Computed values

When In5Ge (1 0 0) (Cmmm) (10.6-Å-thick slab) is calculated with HSE06, the calculated bandgap is 0.0 eV.

When a sheet of NiBi2F8 (C2/m) (1 layer) is calculated with BEEF-vdW (remark: not the ground state), the ionization energy is 7.7 eV.

When a neutral Pd vacancy (next to 6 Ni and 6 Pd) in Pd3Ni2 (C2/c) (30-atom cell, Pd-rich) is calculated with PBEsol, the formation enthalpy is 1.4 eV.

We ran optPBE-vdW on the (001) surface of PdNi4Cu4 (I4/mmm) (7.1 Å film) (remark: doubtful) and found that its DOS spin polarization near EF is -57.37 %.